Computed values

We ran PET-OMAD-S (machine-learned potential) on Al7P6Sb (space group Cm) and found that its bulk modulus is 77 GPa.
When CoIrHf3Si4 (space group Cm) is calculated with PET-OMat-S (machine-learned potential), the bulk modulus is 166 GPa.
When nickel selenide (NiSe) (space group Cmcm, orthorhombic) is calculated with r2SCAN meta-GGA, the bulk modulus is 125 GPa.
We ran HSE06 hybrid DFT on Ba2CN2H2 (space group P-3m1, trigonal) and found that its bulk modulus is 40 GPa.
We ran PET-OMat-S (machine-learned potential) on CdLa5S8 (space group I-4, tetragonal) and found that its bulk modulus is 61 GPa.
We ran PET-MAD-S 1.6 (machine-learned potential) on In8Sb2AsP3 (space group Pm) and found that its bulk modulus is 54 GPa.
We ran PET-OMAD-S (machine-learned potential) on AsGa6P5 (space group R3, rhombohedral) and found that its bulk modulus is 76 GPa.
We ran DFT (PBEsol) on CoLi4N2 (space group Immm, orthorhombic) and found that its bulk modulus is 52 GPa.
When Hg3Te4Zn (space group Amm2, orthorhombic) is calculated with Stillinger-Weber (force field), the bulk modulus is 45 GPa.
When FeIr2Al3 (space group P4/mmm) is calculated with MACE-MPA-0 (machine-learned potential), the bulk modulus is 231 GPa.
When Ga3In2P5 (space group Cm, monoclinic) is calculated with GFN1-xTB (tight binding), the bulk modulus is 72 GPa.
We ran DFT (PBEsol) on CInNbTi (space group P-3m1, trigonal) and found that its bulk modulus is 156 GPa.
We ran DFT (PBEsol) on CoPd5Si3 (space group I-4m2, tetragonal) and found that its bulk modulus is 187 GPa.
We ran DFT (PBEsol) on Hf4MgN5 (space group Immm, orthorhombic) (in the unit cell of MgTi4N5) and found that its bulk modulus is 511 GPa.
When Cd4STe3 (space group R3m, rhombohedral) is calculated with DFT (PBEsol), the bulk modulus is 44 GPa.
When Ag2AuF6Ga (space group C2/m, monoclinic) is calculated with r2SCAN meta-GGA, the bulk modulus is 58 GPa.